Calculated properties

Q: What does LAK give for In3AlSbPAs2 in Cm?
A: The hole mass (harmonic mean over directions) is 0.154 m_e.

Task: estimate the PBEsol result for Sn₃AsO₄F₃ in R3 (remark: doubtful: two programs disagree under PBEsol).
Answer: hole mass (harmonic mean over directions) 2.507 m_e

Q: What does PBEsol give for Na₂Ga₂SSe₃ in C2?
A: The hole mass (harmonic mean over directions) is 0.492 m_e, the shear modulus (Hill average) is 7.44 GPa, the Young's modulus (Hill average) is 20.64 GPa, the Poisson's ratio (Hill average) is 0.387 and the longitudinal speed of sound in a polycrystal is 3.278 km/s.

Task: estimate the PBEsol result for Mg₂Ag₄Si₂Se₅S₃ in P1.
Answer: hole mass (harmonic mean over directions) 0.560 m_e, shear modulus (Hill average) 15.09 GPa, Young's modulus (Hill average) 41.46 GPa, highest zone-centre vibration of the computed cell 495.0 cm⁻¹, energy of mixing from MgAg2SiSe4 and MgAg2SiS4 in the Pmn21 structure 6.024 meV/atom and Poisson's ratio (Hill average) 0.374

Q: What does r2SCAN+rVV10 give for Ag2HfBr6 in P-31m (remark: doubtful)?
A: The hole mass (harmonic mean over directions) is 1.327 m_e.

Q: What does r2SCAN+D4 give for Fr₆S₂IBr in P6̄m2 (remark: doubtful)?
A: The hole mass (harmonic mean over directions) is 4.913 m_e.

Task: estimate the r²SCAN result for Ba4AsBr4Cl in Immm (remark: doubtful).
Answer: hole mass (harmonic mean over directions) 0.953 m_e

Task: estimate the LDA result for PbCd2SeTe2 in Cm.
Answer: hole mass (harmonic mean over directions) 0.570 m_e

Task: estimate the PBEsol result for CdInPSe in R3m.
Answer: hole mass (harmonic mean over directions) 0.111 m_e, shear modulus (Hill average) 23.24 GPa, Young's modulus (Hill average) 61.62 GPa, elastic constant C11 95.24 GPa and elastic constant C12 41.95 GPa

Q: What does SCAN give for Rb₂InLuS₄ in P2/m?
A: The hole mass (harmonic mean over directions) is 0.609 m_e.

Task: estimate the SCAN result for HfZr₂SSe₅ in Cm.
Answer: hole mass (harmonic mean over directions) 0.300 m_e

Q: What does HSE06 give for CeSnO4 in P4/nmm (2 + 2 superlattice)?
A: The hole mass (harmonic mean over directions) is 1.223 m_e.

Q: What does PBEsol give for KCa₂InCl₆ in R3 (remark: doubtful)?
A: The hole mass (harmonic mean over directions) is 2.910 m_e.

Task: estimate the WC result for KLiS in P6̄m2 (remark: doubtful).
Answer: hole mass (harmonic mean over directions) 1.129 m_e

Q: What does HSE06 give for Rb₂LiIrBr₆ in P3̄m1 (remark: doubtful)?
A: The hole mass (harmonic mean over directions) is 2.032 m_e.

Task: estimate the r²SCAN result for GaNbO₄ in Cmcm.
Answer: hole mass (harmonic mean over directions) 1.334 m_e